Calculated properties

* Sb3O4F in P21/c, no. 14: r2SCAN bulk over shear modulus 1.40, longitudinal sound speed 2.97 km/s, transverse sound speed 1.79 km/s, mean sound speed 1.98 km/s, Debye temperature 228 K, minimum lattice thermal conductivity 0.54 W/(m K)
* Fe2MoAl in Fm-3m, no. 225: r2SCAN (remark: metallic, and in good metals electrons carry most of the heat) bulk over shear modulus 1.69, longitudinal sound speed 6.13 km/s, transverse sound speed 3.53 km/s, mean sound speed 3.92 km/s, Debye temperature 496 K, minimum lattice thermal conductivity 1.3 W/(m K)